Calculated properties

RPBE run on lone W ad-atom on Mo(110), unreacted with the surface (remark: the same calculation in r2SCAN+rVV10 missed its lab check) finished: binding energy against the free atom (positive if bound) = 6.09 eV